{"formula": "lanthanum titanium oxide (La4Ti3O12)", "sg": "#148", "case": "(0001)-oriented surface, atoms: as cut, against: SiC", "xc": "r2SCAN", "semilocal IP [eV]": 3.98, "electron affinity (semilocal DFT) [eV]": 0.47}
{"formula": "MgFe(CO3)2", "sg": "#148", "xc": "r2SCAN+rVV10", "magnetization M [μB per atom]": 0.00}
{"formula": "K8Li8Pb7TiF48", "sg": "P312", "xc": "PBE0", "formation energy [eV atom⁻¹]": -2.62}
{"formula": "Zr8C3N4", "sg": "#139", "xc": "r2SCAN", "formation energy [eV atom⁻¹]": -1.51}
{"formula": "Li-Zn-Ga compound LiZn3Ga", "sg": "#63", "xc": "r2SCAN", "average volume per atom [Å³/atom]": 15.1}
{"formula": "stannite Cu2CdSiTe4", "xc": "HSE06", "magnetization M [μB per atom]": 0.00}
{"formula": "Cr-Au compound CrAu3", "sg": "#221", "xc": "r2SCAN", "average volume per atom [Å³/atom]": 17.1}
{"formula": "GaSbO4 (gallium antimonate)", "sg": "#65", "xc": "r2SCAN", "bulk modulus B [GPa]": 210}
{"formula": "calcium titanium tin selenide (Ca7TiSn4Se16)", "sg": "#12", "xc": "HSEsol", "average volume per atom [Å³/atom]": 26.9}
{"formula": "palladium telluride (Pd2Te)", "sg": "#36", "xc": "r2SCAN", "formation energy [eV atom⁻¹]": -0.28}
{"formula": "copper gallium telluride (CuGa5Te8)", "sg": "#111", "xc": "HSE06", "calculated minimum direct band gap [eV]": 1.10, "calculated Eg (with SOC) [eV]": 0.78, "mass density [g/cm³]": 5.58, "energy above the convex hull of competing phases [meV/atom]": 8}
{"formula": "palladium sulfide (Pd2S)", "sg": "#63", "xc": "r2SCAN", "bulk modulus B [GPa]": 39}
{"formula": "LiCo2Ge", "sg": "Fm-3m", "xc": "r2SCAN", "mass density [g/cm³]": 7.61, "energy above the convex hull of competing phases [meV/atom]": 95, "E_coh [eV atom⁻¹]": 3.80, "total density of states (TDOS) at EF [per eV per atom]": 0.33}
{"formula": "gallium zirconium nitride (GaZr4N3)", "sg": "#194", "case": "(10-13)-oriented surface", "xc": "PBEsol", "surface energy γ [J m⁻²]": 2.18}
{"formula": "calcium zinc arsenide (CaZn2As2)", "sg": "#164", "xc": "HSE06+D3", "magnetization M [μB per atom]": 0.00}
{"formula": "calcium platinum silicide (Ca2Pt2Si)", "sg": "#15", "xc": "r2SCAN", "shear modulus [GPa]": 41, "modulus of elasticity in tension [GPa]": 107}